Simulation summary

According to HSE06, the Ta_{Nb} defect (site 3 of 3) in Nb-V compound Nb₅V [C2/m, No. 12] (on 1 of 20 sublattice sites) has a ΔE_sub of 0.07 eV.

At the r2SCAN+SOC level, the Ag_{Au} defect (14-fold site) in Ca-Sc-Au compound Ca₃ScAu₄ [P4/mmm, No. 123] (on 1 of 16 sublattice sites) (remark: doubtful: it includes the strain energy of another functional's geometry) shows a ΔE_sub of 1.07 eV.

At the MACE-MPA-0 (machine-learned potential) level, the Ga_{Si} defect in Ti₂WC₂Si [P6₃/mmc, No. 194] (on 1 of 8 sublattice sites) shows a ΔE_sub of -0.01 eV.

At the r2SCAN+SOC level, Sb substituting for Bi in Ga4As3Bi [P-43m] (1 in 4) shows a ΔE_sub of -0.71 eV.

According to r2SCAN, the Cl_{Te} defect (site 1 of 3) in magnesium cadmium telluride (MgCd₅Te₆) [P4̄m2, No. 115] (on 1 of 12 sublattice sites) has a ΔE_sub of 0.56 eV.

At the r2SCAN+SOC level, Ba substituting for Cs in Cs2AsBr5 [I4mm] (1 in 8) (remark: doubtful: it includes the strain energy of another functional's geometry) shows a ΔE_sub of -0.62 eV.

At the PBEsol level, the Al_{Mg} defect in Mg-Rh-Zn-In compound MgRh₄Zn₂In [P4/mmm, No. 123] (on 1 of 4 sublattice sites) shows a ΔE_sub of -1.67 eV.

At the r2SCAN level, the Ni_{Pd} defect in Pd-Ag-Cu compound Pd₄Ag₃Cu [C2/m, No. 12] (on 1 of 16 sublattice sites) shows a ΔE_sub of 0.82 eV.

According to HSE06, the Si_{Tl} defect in gold thallium sulfide (AuTlS₂) [P4/mbm, No. 127] (on 1 of 8 sublattice sites) (remark: doubtful: it includes the strain energy of another functional's geometry) has a ΔE_sub of 3.64 eV.

According to HSE06, Sn substituting for Cu in chalcopyrite CuAlSe2 [I-42d] (1 in 10) (remark: doubtful) has a ΔE_sub of 3.41 eV.

According to PET-OMat-S (machine-learned potential), the Ag_{Ni} defect (site 3 of 4) in Ti-Mo-Ni compound Ti₂MoNi₉ [P4/mmm, No. 123] (on 1 of 36 sublattice sites) has a ΔE_sub of 1.76 eV.

According to HSE06, the Se_{Te} defect in nickel monotelluride (NiTe) [R3m, No. 160] (on 1 of 15 sublattice sites) has a ΔE_sub of 0.01 eV.

At the HSE06 level, the Ru_{Fe} defect in Al₂Ir₂Fe₂TiZr [P4̄m2, No. 115] (on 1 of 8 sublattice sites) (remark: doubtful: it includes the strain energy of another functional's geometry) shows a ΔE_sub of -1.87 eV.

According to PBEsol, Al substituting for Sn (site 1 of 2) in Ba2AuSn3 [Fmmm] (1 in 12) has a ΔE_sub of 0.39 eV.

According to r2SCAN, the Ga_{Ge} defect (next to 4 Cu and 4 V) in zirconium vanadium copper germanide (ZrVCu₂Ge₄) [P4mm, No. 99] (on 1 of 16 sublattice sites) has a ΔE_sub of -0.15 eV.

At the r2SCAN level, the Cd_{Mg} defect in magnesium gallium telluride (MgGa₂Te₄) [I4̄, No. 82] (on 1 of 5 sublattice sites) shows a ΔE_sub of 0.88 eV.

According to r2SCAN+D3(BJ), the Bi_{Te} defect in ordered Mg₀.₂₅Cd₀.₇₅Te [P4̄3m, No. 215] (on 1 of 16 sublattice sites) has a ΔE_sub of 2.37 eV.

According to PET-MAD-S 1.6 (machine-learned potential), the Si_{C} defect (site 2 of 6) in aluminum hafnium zirconium carbide (Al₄Hf₂ZrC₆) [R3m, No. 160] (on 1 of 24 sublattice sites) has a ΔE_sub of 3.68 eV.

According to LDA, the Zn_{Ag} defect in Hf-Ag-Cu compound Hf₂AgCu [P4mm, No. 99] (on 1 of 8 sublattice sites) (remark: doubtful: it includes the strain energy of another functional's geometry) has a ΔE_sub of 0.04 eV.

At the r2SCAN level, the Cd_{Au} defect in Zr-Au-Ag compound Zr₂AuAg [I4/mmm, No. 139] (on 1 of 8 sublattice sites) shows a ΔE_sub of 0.86 eV.

At the PET-OMAD-S (machine-learned potential) level, Au substituting for Pd (13-fold site) in Pd8SnAs2 [P-1] (1 in 24) shows a ΔE_sub of 0.44 eV.

At the LDA level, the Cu_{Ir} defect in Ti-Ir-Pd compound Ti₆IrPd [Pm3̄, No. 200] (on 1 of 4 sublattice sites) (remark: doubtful: it includes the strain energy of another functional's geometry) shows a ΔE_sub of 2.01 eV.

At the AM05 level, Bi substituting for Y in YB6 [Pm-3m] (1 in 8) (remark: doubtful: it includes the strain energy of another functional's geometry) shows a ΔE_sub of 5.97 eV.

According to PBEsol, the B_{C} defect (next to 3 Si and 1 Ti) in Ti₂NbSiC₄ [P3m1, No. 156] (on 1 of 16 sublattice sites) has a ΔE_sub of 0.89 eV.

At the r2SCAN level, the In_{Ge} defect (site 1 of 2) in ordered Ge₀.₂₅Si₀.₇₅ [P4̄m2, No. 115] (on 1 of 12 sublattice sites) shows a ΔE_sub of 1.21 eV.

At the r2SCAN+SOC level, the Sr_{Ba} defect (site 2 of 3) in barium lanthanum sulfide (Ba₅La₃S₈) [R3̄m, No. 166] (on 1 of 10 sublattice sites) (remark: doubtful: it includes the strain energy of another functional's geometry) shows a ΔE_sub of -0.19 eV.

According to r2SCAN+D3(BJ)-ATM, the Ag_{Mo} defect in wolframite-type magnesium molybdate (on 1 of 4 sublattice sites) has a ΔE_sub of 12.22 eV.

According to MACE-MPA-0 (machine-learned potential), the Sb_{Si} defect in Nb₄SiC₂ [Cmcm, No. 63] (on 1 of 6 sublattice sites) has a ΔE_sub of 1.46 eV.

According to mBEEF, the Ta_{La} defect (site 1 of 2) in bixbyite lanthanum(III) oxide (on 1 of 16 sublattice sites) (remark: doubtful: it includes the strain energy of another functional's geometry) has a ΔE_sub of 5.17 eV.

According to PBEsol, the Te_{S} defect (next to 1 In, 1 Mg and 2 Sc) in magnesium scandium indium sulfide (MgScInS₄) [Imma, No. 74] (on 1 of 16 sublattice sites) has a ΔE_sub of 1.43 eV.

At the HSE06 level, the Bi_{W} defect (15-fold site) in pentatungsten trisilicide (W₅Si₃) [C2/c, No. 15] (on 1 of 20 sublattice sites) shows a ΔE_sub of 4.65 eV.

According to r2SCAN+rVV10, the N_{O} defect (next to 2 Zr) in lead zirconate titanate 50/50 (Pb₂ZrTiO₆) [Cm, No. 8] (on 1 of 18 sublattice sites) (remark: doubtful: it includes the strain energy of another functional's geometry) has a ΔE_sub of 5.25 eV.